Simulation summary

In experiments on the (001) surface of Ni (Fm-3m), the work function is 5.22 eV ((001) face). With PBE, we obtain for the (001) surface of Ni (Fm-3m) (5.3 Å film) a work function Φ of 4.89 eV. Calculations on the (010) surface of HfVO4 (Cmmm) (13.2 Å film) with PBEsol yield a work function Φ of 5.08 eV.